First-principles data

adsorbate reaction HI* + Br* ⟶ HBr* + I* on the (110) surface of tungsten; RPBE//rev-vdW-DF2; E_act vs. separately adsorbed reactants 0.24 eV